First-principles data

At the GFN1-xTB (tight binding) level, GeSi5N8 [Pm] (-2.4% biaxial strain in the (001) plane) shows an electron effective mass of 0.80 m_0. At the r2SCAN+D3(BJ) level, trigonal ordered SnS₀.₅Se₁.₅ [P3̄m1, trigonal] (+0.5% isotropic strain within the (0001) plane) shows an electron effective mass of 0.36 m_0. At the r²SCAN level, rhombohedral YGa₂AlO₆ [R3, rhombohedral] shows an electron effective mass of 0.36 m_0. According to GGA-PBEsol, monoclinic ordered In₀.₅Ga₀.₅N [Cm, monoclinic] (-0.75% isotropic strain within the (010) plane) has an electron effective mass of 0.07 m_0. At the r2SCAN+rVV10 level, monoclinic SnGeSi₂O₈ [C2, monoclinic] (uniaxial [100] strain of +1.6%) shows an electron effective mass of 0.54 m_0. According to PBE+D3(BJ), monoclinic As₄P₃Cl₃ [Pc, monoclinic] (+2.25% isotropic strain within the (001) plane) has an electron effective mass of 0.53 m_0. According to GLLB-SC, CdZn3S3Se [P3m1] has an electron effective mass of 0.17 m_0. According to GGA-PBE, trigonal PbZnSeTe [P3m1, trigonal] has an electron effective mass of 0.32 m_0. According to GGA-PBE, orthorhombic ordered AlP₀.₂₅Sb₀.₇₅ [Amm2, orthorhombic] has an electron effective mass of 0.13 m_0. According to GGA-PBEsol, rhombohedral SrSc₂TiO₆ [R32, rhombohedral] has an electron effective mass of 1.08 m_0. According to GGA-PBEsol, tetragonal Zr₃GeO₈ [P4̄m2, tetragonal] has an electron effective mass of 0.35 m_0. At the GGA-PBE level, trigonal GaAl₅P₆ [P3m1, trigonal] shows an electron effective mass of 0.34 m_0. At the GGA-PBE level, tetragonal BST50 [P4/mmm, tetragonal] (uniaxial [110] strain of +2%) shows an electron effective mass of 0.60 m_0. At the PBE+U level, MnZn4S5 [P63mc] shows an electron effective mass of 0.19 m_0. At the GLLB-SC level, 3R-MoSSe (-1% isotropic strain within the (0001) plane) shows an electron effective mass of 0.54 m_0. According to r²SCAN, Y2Sc5GaN8 [C222] has an electron effective mass of 0.28 m_0. At the GLLB-SC level, 3C-SiC [F-43m] (-2.4% uniaxial strain along [001]) shows an electron effective mass of 0.31 m_0. In the lab, unstrained SiC (zincblende, F-43m) shows an electron mass of 0.31 m_e. At the BLYP level, Ba3HfF10 [Pmmm] (remark: doubtful) shows an electron effective mass of 8.24 m_0. According to BLYP, cubic Ba₂ZnTeO₆ [Fm3̄m, cubic] (-2% isotropic strain within the (001) plane) has an electron effective mass of 0.21 m_0. At the GGA-PBEsol level, cubic ordered Na₀.₇₅Li₀.₂₅Br [P4̄3m, cubic] shows an electron effective mass of 0.40 m_0. At the DFT-LDA level, trigonal YGa₂N₃ [P3m1, trigonal] shows an electron effective mass of 0.21 m_0. According to GLLB-SC, tetragonal ordered ZnS₀.₅Te₀.₅ [P4̄m2, tetragonal] (-2.25% isotropic strain within the (110) plane) has an electron effective mass of 0.15 m_0. According to vdW-DF-C09, rhombohedral Ge₂Bi₂STe₄ [R3m, rhombohedral] has an electron effective mass of 0.20 m_0. According to DFT-LDA, ZrI4 [P2/c] (remark: doubtful) has an electron effective mass of 1.51 m_0. According to GGA-PBE, tetragonal Ga₄Al₂P₃Sb₃ [P4̄m2, tetragonal] (at the lattice parameters of Ga₄Al₂P₃As₃) has an electron effective mass of 0.15 m_0. At the GGA-PBEsol level, rhombohedral ZnCdGaAl₃O₈ [R3m, rhombohedral] (+1.5% equibiaxial strain in (0001), other strain components zero) shows an electron effective mass of 0.28 m_0. According to SCAN, orthorhombic LaTiNO₂ [I2₁2₁2₁, orthorhombic] has an electron effective mass of 1.13 m_0. At the GLLB-SC level, a 2D sheet of PbHgSe₂ (-1.5% equibiaxial in-plane strain) shows an electron effective mass of 0.10 m_0. At the r²SCAN level, hexagonal Ca₅ZnO₆ [P6̄m2, hexagonal] (-1.5% isotropic strain within the (0001) plane) shows an electron effective mass of 0.50 m_0. At the GGA-PBE level, hexagonal InScO₃ [P6₃/mmc, hexagonal] (at the lattice parameters of InGaO₃) shows an electron effective mass of 0.33 m_0. At the GGA-PBEsol level, orthorhombic sodium lanthanum titanate [Amm2, orthorhombic] (remark: doubtful) shows an electron effective mass of 0.60 m_0. At the r²SCAN level, Na4LiH5 [I4/mmm] shows an electron effective mass of 0.57 m_0.